Calculated properties

## amorphous In-Ga-Zn oxide (In:Ga:Zn = 2:3:1), O atom (bonded to 1 In, 1 Ga and 1 Zn; 3.83 Å from the defect) at an O vacancy holding one H (charge -1; as H on metal; the missing O was bonded to 2 In, 1 Ga and 1 Zn; nearest metals In at 1.5 Å, In at 1.8 Å, In at 2.6 Å, In at 2.8 Å and Ga at 3.4 Å)
r²SCAN results
remark: such values missed their lab check; a learned potential made the glass; metals trap two of the electrons, and in HSE06 such forms are almost never as stable as charge +1
¹⁷O quadrupole coupling constant (C_Q): -4.75 MHz
EFG asymmetry parameter η: 0.89

## Si₃H₈(a) + F(a) → SiH₃SiH₂SiH₂(a) + HF(a) on tetragonal MoSi₂(112) (Si-terminated)
harmonic transition-state theory on rev-vdW-DF2 results
remark: this method missed its lab check on barriers
log₁₀(k1/s⁻¹), forward step, per site with θ = 1 for each adsorbed reactant, T = 200 °C: -7.9
log₁₀(k1/s⁻¹), forward step, per site with θ = 1 for each adsorbed reactant, T = 300 °C: -4.5
log₁₀(k1/s⁻¹), forward step, per site with θ = 1 for each adsorbed reactant, T = 400 °C: -2.0
log10 of the reverse rate coefficient in s⁻¹ per surface site at 300 °C, for unit coverages of the reacting species: 2.4

## gas-phase ion-pair formation e⁻ + SiMe3Et → SiMe3⁺ + C2H5⁻ + e⁻
PBE0-D3(BJ)//ωB97X-D3(BJ) results
remark: not checked against measurements
thermodynamic threshold (T = 0 K): 10.20 eV

## Ta((CH₃)₃CN)* → Ta* + (CH₃)₃CN* on the Si-terminated TaSi₂(101̄2) surface
optB88-vdW//rev-vdW-DF2 results
remark: this method puts whole depositions too far uphill
reaction energy for separately adsorbed reactants and products: 0.66 eV

## Sc–Hf pair (neutral atoms, isolated), spin treatment: unrestricted, state: lowest found
scalar-relativistic ωB97M-V results
remark: unlike r2SCAN's
difference between the numbers of majority- and minority-spin electrons at 0.8 Å: 1

## gas-phase reaction [InH2(OiPr)]2 → 2 InH2(OiPr)
PBE0-D3(BJ) results
remark: not checked against measurements
heat of dissociation at 298 K: 205.0 kJ/mol
reaction entropy at a temperature of 298 K and a pressure of 1 bar: 212 J/(mol K)

## amorphous oxide with a metal composition of In:Ga:Zn = 1:1:4, O atom (bonded to 4 Zn at 1.98 to 2.14 Å), non-defective cell, melt-quench realization 3
r2SCAN with semicore states results
remark: such values missed their lab check; a learned potential made the glass
¹⁷O quadrupole coupling constant (C_Q): -3.48 MHz

## rutile tin(IV) oxide, Fe substitutional on Sn (Fe_Sn), charge +1, spin 3/2, about D2h symmetry, nucleus: Fe with 6 O at 1.90 to 1.93 Å, part of the defect and with the most spin
PBEsol on HSE06 geometries results
remark: the ground state is unsure
N↑ − N↓ in the atom's Voronoi cell: 2.381 electrons

## low-density amorphous structure of InGaZnO₄ at 4.75 grams per cubic centimetre, In atom (bonded to 4 O; to 5 O without the defect; 2.51 Å from the defect) at an O vacancy holding one H (charge +1; as H on metal; the missing O was bonded to 2 In and 1 Zn; nearest metals In at 2.1 Å, Zn at 2.5 Å, In at 2.6 Å, Zn at 2.9 Å and Zn at 3.7 Å)
r²SCAN results
remark: not checked against measurements; a learned potential made the glass; without the cell's charged background, about 0.2 eV higher per unit of positive charge; with the core hole its sign may differ
initial-state In 1s core-level binding energy shift relative to the In average in the defect-free film: 0.69 eV
In 1s binding energy shift in the initial-state approximation, relative to the same atom without the defect: 0.59 eV

## gaseous RhClBr2, name: dibromochlororhodium
ωB97M-V//ωB97X-D3(BJ) results
remark: a ground state's spin is unsure
ground state multiplicity M: 1

## interstitial chlorine in amorphous Ga₂O₃, at a site where it rests at charge -1 as a chloride ion, with Cl bonded to Ga at 2.20 Å, Fermi level at the conduction band minimum, against ½Cl2
HSE06 results
remark: a learned potential made the glass; not checked against measurements; one site in one model
defect formation energy E^f[X^q] for q = -1: -1.51 eV

## [Sr(C₂H₄NO₂)(H₂O)₇]⁺(aq), dodecahedral, singlet, ligand bound by 1 carboxyl O; ligand, in any protonation state: glycinate
B3LYP-D4/C-PCM with no outer waters results
Sr–O(carboxyl) bond length: 2.616 angstrom
minimum Sr–O(H2O) bond distance: 2.589 angstrom
largest Sr–Ow bond distance: 2.728 angstrom

## polar orthorhombic Hf₀.₅Zr₀.₅O₂ (space group 29) with cation-site In at 12.5% and compensating O vacancies on 3.12% of the O sublattice, 0 GPa, one Hf₁₄Zr₁₄In₄O₆₂ quasirandom supercell, spatially uniform +P to −P switching, tetragonal pathway
HSE06 on r2SCAN+rVV10 geometries results
remark: the tetragonal structure is distorted
calculated electronic band gap (at the transition state): 5.0 eV

## Ru(dmbd)(CO)3 adsorbed on Ru(10-15), dmbd: 2,3-dimethylbutadiene
r2SCAN+rVV10//rev-vdW-DF2 results
remark: the same calculation in rev-vdW-DF2 missed its lab check on binding energies
adsorption free energy in the harmonic approximation at 200 °C and 10 Pa: -3.15 eV
adsorption free energy in the harmonic approximation at 300 °C and 10 Pa: -2.80 eV
adsorption free energy in the harmonic approximation at 400 °C and 10 Pa: -2.46 eV

## gas-phase electron-impact dissociative ionization Ca(allyl) + e⁻ → allyl⁺ + Ca + 2e⁻
PBE0-D3(BJ)//ωB97X-D3(BJ) results
remark: not checked against measurements
thermodynamic threshold (T = 0 K): 9.82 eV

## beta-trisilicon tetranitride, Rh substitutional on Si (Rh_Si)
HSE06 results
remark: less sure for a partly filled d or f shell; the host's gap may be too narrow
(2−/4−) charge transition level above the VBM: 4.69 eV
(2−/4−) charge transition level below the CBM: 1.07 eV

## m-hafnium(IV) oxide, vanadium substitutional on Hf, net magnetization 0 μB (q = +1), 1 μB (q = 0)
HISS results
remark: such values missed their lab check
spectral width of the emission at T = 0 K (e⁻ capture, initial q = +1): 0.57 eV

## gaseous butyrolactone, name: γ-butyrolactone
ωB97M-V without VV10//ωB97X-D3(BJ) results
magnitude of the dipole moment: 4.74 D
mean static electronic polarizability ⟨α⟩: 7.82 Å^3

## Sn:HfO₂, monoclinic P21/c, with Sn on 3.12% of cation sites and uncompensated V_O on 1.56% of O sites, zero pressure, one Hf₃₁SnO₆₃ SQS
r²SCAN results
remark: not checked against measurements
calculated electronic band gap (counting any defect levels): 3.0 eV

## reaction AlCl₂(OH)(g) + e⁻ → AlCl₂(g) + OH⁻(g)
CCSD(T)//ωB97X-D3(BJ) results
remark: not checked against measurements
thermodynamic threshold (T = 0 K): 3.70 eV

## the gas-phase addition WOF4 + BH3 → WH(BH2O)F4
ωB97X-D3(BJ) results
entropy of the singlet transition state for step 2 of 2 relative to the separated reactants at 298 K and 1 bar: -125.5 J/(mol K)
ZPE contribution to ΔH‡ referenced to infinitely separated reactants (singlet channel, step 2 of 2): 8.4 kJ/mol

## polar orthorhombic (Pca21) HfO2 with Ca on 3.12% of the cation sites and compensating vacancies on 1.56% of the O sites, stress-free, one quasi-random Hf31CaO63 cell
r2SCAN+rVV10 results
direction-averaged clamped-strain static permittivity: 20.8
static dielectric constant along the long a axis at fixed strain: 18.7
static dielectric tensor component ε22 at constant strain: 22.1
static relative permittivity εr along the polar c-axis at constant strain: 21.8

## diamond cubic elemental silicon in Fd3̄m, Zn-O pair (Zn_Si–Oᵢ), charge -1, spin 1/2, about Cs symmetry, nucleus: Zn with 4 Si at 2.34 to 2.48 Å, part of the defect, 2.48 Å from the atom with the most spin
HSE06 results
remark: the isotropic part lacks core polarization
⁶⁷Zn A-tensor principal value closest to zero: 9.57 MHz
intermediate-magnitude principal value of the ⁶⁷Zn hyperfine tensor: -23.1 MHz
zinc-67 hyperfine interaction along the principal axis of strongest coupling: -27.0 MHz

## Si dangling bond (backed by one Ge, one O and one Si) with added CH3 near the interface of HfO2/SiO2 on Si0.75Ge0.25(001) strained to Si, 0.6 Å into the Si₀.₇₅Ge₀.₂₅ from interface 1, its upper (001) face against SiO₂
r²SCAN results
remark: one site in one model; this method missed its lab check
r(C-H) at charge 0: 1.087 angstrom
ωe of the C-H stretch, charge state 0: 3121 1/cm
anharmonic C-H stretch wavenumber, charge state 0: 3005 1/cm
harmonic C–²H stretching frequency, charge state 0: 2292 1/cm
anharmonic C-D LVM wavenumber, q = 0: 2228 1/cm